Compound; Case; Method; Remark; Result
clean Ru(0001) surface; "reaction AlEt3 → AlEt2* + Et* (AlEt3 = triethylaluminium) at a full inhibitor layer of butanethiol (bound by BuSH → C4H9S* + ½ H2; 5.7 per nm²), A = 1.57 nm² per cell"; rev-vdW-DF2//r²SCAN+rVV10; "not checked against measurements; from a constrained structure, not a true saddle; the inhibitors move aside, over an unknown barrier"; "transition-state energy (relative to the separated reactants) 3.38 eV; activation barrier (from the adsorbed state) 3.86 eV"
amorphous Al2O3 with 7.2 OH per nm²; "reaction WF6 → WF5* + F* at a full inhibitor layer of bis(dimethylamino)dimethylsilane (bound by SiMe2(NMe2)2 + H* → SiC4H12N* + C2H7N; 1.8 per nm²), 1.11 nm² cell, gas at 10 Pa"; transition-state theory on optB88-vdW//r²SCAN+rVV10; "not checked against measurements; from a constrained structure, not a true saddle; one patch of a glass that a learned potential made; other bonds change too; the slab has a lower form; the top may be a constrained point on the way into the layer; with estimated vibrations"; "Arrhenius activation energy of the reaction from the adsorbed state (400 °C) 0.21 eV; log10 of the rate constant of the reaction from the adsorbed state in s⁻¹ (400 °C) 9.0; log10 of the reaction probability per collision (400 °C) -3.9"
model Ru native oxide: disordered RuO2 overlayer on Ru(0001), 3.8 OH per nm²; reaction O-H* + HfCp2Cl2 → O-Hf(C5H5)2Cl* + HCl (HfCp2Cl2 = dichlorobis(cyclopentadienyl)hafnium), A = 1.57 nm² per cell; rev-vdW-DF2//r²SCAN+rVV10; "r2SCAN+rVV10 missed its lab check on barriers; a lower path may exist; its electronic state is in doubt; one patch of a glass that a learned potential made"; transition-state energy (relative to the separated reactants) -0.50 eV
bare W(110); inhibitor layer of (dimethylamino)dimethyl(3,3,3-trifluoropropyl)silane (bound by SiMe2(C2H4CF3)(NMe2) → SiC6H13NF3* + CH3*), 1.48 nm² cell; optB88-vdW//r²SCAN+rVV10; "r2SCAN+rVV10 missed its lab check on layers' densities and losses; this form may be reached only by further steps"; reaction energy per added molecule (from 0 to 0.7 per nm²) -2.53 eV